Computed values

1. GdAgSi [P-62m]: r2SCAN DOS near E<sub>F</sub> (about ±0.2 eV) 0.147 states/eV per atom, spin polarization ratio near the Fermi energy -1.62 %, shear modulus (VRH average) 54.71 GPa, Young's modulus E in the Hill approximation 136.7 GPa, stiffness matrix element C11 148.5 GPa, stiffness matrix element C12 51.17 GPa
2. Ba<sub>2</sub>TiRuO<sub>6</sub> [I4/mmm], neutral native O interstitial (O<sub>i</sub>), 30-atom cell, from the pure elements: r2SCAN defect formation enthalpy ΔH<sub>f</sub> 2.24 eV
3. In<sub>4</sub>Al<sub>4</sub>P<sub>7</sub>As [Pm], neutral missing Al atom (v<sub>Al</sub>) (site 4 of 4), 32-atom cell: TASK calculated width of the largest electronic gap close to E<sub>F</sub> 1.788 eV, calculated energy gap between occupied and unoccupied states 0.000 eV
4. Pd<sub>2</sub>ZnIn [P4/mmm], In-site Si (Si<sub>In</sub>), 1 in 8: MACE-MPA-0 (machine-learned potential) energy of substitution 0.41 eV
5. In4GaBAs6 [P1]: LDA calculated energy gap between occupied and unoccupied states 0.000 eV
6. Hf3Co2Au3 [P-62m], (10-10) surface, 18.0 Å film: r2SCAN average nearest-neighbor distance 2.633 Å, film thickness measured between the outermost atomic centers 16.46 Å, shortest interatomic contact 2.495 Å
7. (11-20) NiAs-type MgSe surface [P6<sub>3</sub>/mmc], 11.5 Å film: HISS+SOC ionization potential 6.70 eV
8. (101) Ba<sub>3</sub>Mg<sub>2</sub> surface [P4/mmm], 8.4 Å film: r2SCAN (remark: doubtful) DOS near E<sub>F</sub> (about ±0.2 eV) 1.189 states/eV per atom
9. Heusler MnCo<sub>2</sub>Si [Fm-3m], Si-site Ag (Ag<sub>Si</sub>), 1 in 8: MACE-MPA-0 (machine-learned potential) energy of substitution 3.03 eV
10. chalcopyrite CuBSe<sub>2</sub>, B-site Fe (Fe<sub>B</sub>), 1 in 10: r2SCAN+rVV10 calculated width of the largest electronic gap close to E<sub>F</sub> 0.879 eV, calculated energy gap between occupied and unoccupied states 0.130 eV
11. Sc<sub>4</sub>C<sub>2</sub>SSe [Amm2]: r2SCAN DOS near E<sub>F</sub> (about ±0.4 eV) 0.071 states/eV per atom
12. Be<sub>2</sub>Si<sub>2</sub>PSbAs<sub>2</sub> [P1]: r2SCAN electron effective mass 0.19 m_0
13. Mo3ReS4Se4 [Imm2]: HSE12 (remark: doubtful: the average over energy may be far from the value at the Fermi level itself, and can even change the other way) DOS near E<sub>F</sub> (about ±0.4 eV) 0.166 states/eV per atom
14. Mg3AuAg2, (101) film, about 9 Å thick ({310} on the underlying cubic axes), with Li for the outermost Ag: PBEsol DOS near E<sub>F</sub> (about ±0.2 eV) 0.407 states/eV per atom
15. (010) SrHN surface [Cmcm], 12.6 Å film: SCAN ionization potential 2.29 eV
16. Mg<sub>8</sub>Ag<sub>6</sub>Sn, (10-11) slab, about 13 Å thick (on the ordered crystal's own axes), with Zn for the outermost Ag: PBEsol calculated VBM–CBM gap 0.00 eV
17. (11-20) LaYCu<sub>2</sub>O<sub>4</sub> surface [P-3m1], 5.5 Å film: vdW-DF3-opt2 (remark: doubtful: it includes the strain energy of another functional's geometry) surface energy 1.02 J/m²
18. (10-10) WCo surface [P6<sub>3</sub>/mmc], 12.4 Å film: EAM (force field) surface energy 2.34 J/m²
19. (100) Ti<sub>2</sub>Pt<sub>2</sub>Pd surface [P4/mbm], 10.9 Å film: r2SCAN+SOC E<sub>vac</sub> − E<sub>F</sub> 4.32 eV
20. CaMg2MnSe4 [Fmmm], Bi substituting for Se (next to 1 Ca, 4 Mg and 1 Mn), 1 in 16: SCAN+rVV10 (remark: doubtful: the moment doesn't fit the electron count, so bands are partly filled on this k-mesh) net spin magnetic moment per cell 0.771 Bohr magnetons, maximum local spin moment 4.415 Bohr magnetons
21. Zn<sub>3</sub>GeTe<sub>2</sub>F<sub>6</sub> [C2], neutral O interstitial (O<sub>i</sub>), 36-atom cell: HLE16 calculated width of the largest electronic gap close to E<sub>F</sub> 2.495 eV, calculated energy gap between occupied and unoccupied states 2.495 eV
22. TaAu<sub>4</sub> [I4/mmm]: r2SCAN atomic volume 17.5 Å³/atom
23. (111) Ni<sub>6</sub>BSn<sub>2</sub> surface [Fm-3m], 13.0 Å film: r2SCAN surface energy 1.35 J/m²
24. (110) Sc<sub>3</sub>AuAl<sub>2</sub> surface [P4/mmm], 7.2 Å film: r2SCAN+SOC calculated VBM–CBM gap 0.00 eV
25. HfZr<sub>4</sub>CN<sub>4</sub> [I4mm], Zr-site Pb (Pb<sub>Zr</sub>) (site 3 of 4), 1 in 20: r2SCAN+SOC DOS near E<sub>F</sub> (about ±0.4 eV) 0.268 states/eV per atom
26. Zr<sub>3</sub>Mn<sub>3</sub>Ge<sub>2</sub>Si [P-62m]: r2SCAN calculated VBM–CBM gap 0.00 eV
27. RaB2SnO6 [R-3], Zr substituting for Sn, 1 in 7: M06-SX calculated width of the largest electronic gap close to E<sub>F</sub> 6.167 eV, calculated energy gap between occupied and unoccupied states 6.167 eV
28. U<sub>2</sub>SiGeO<sub>8</sub> [I-4]: MACE-MPA-0 (machine-learned potential) enthalpy of formation -2.83 eV per atom
29. YScRhPt [P4mm], neutral antisite Y on the Sc sublattice (Y<sub>Sc</sub>), 32-atom cell, from the pure elements: PBEsol defect formation enthalpy ΔH<sub>f</sub> 0.31 eV
30. ZrNbFe2As2 [Pmn21]: HSE06 (remark: doubtful: it includes the strain energy of another functional's geometry) enthalpy of formation -0.29 eV per atom
31. YLuO<sub>3</sub> [Pnma]: HSEsol E<sub>onset</sub> (α = 10 μm⁻¹) 6.823 eV, R(589 nm) 11.78 %, refractive index at 589 nm 2.045, optical constant k at λ = 589 nm 0.000, refractive index at 193 nm 2.675, optical constant k at λ = 193 nm 0.056
32. HfTa<sub>2</sub>TiO<sub>8</sub> [Cm]: PBEsol DOS near E<sub>F</sub> (about ±0.4 eV) 0.275 states/eV per atom